First-principles data

## MoPt₅V₄ (#123)
r2SCAN results
cell parameter a: 2.688 angstrom
c-axis lattice parameter: 19.69 angstrom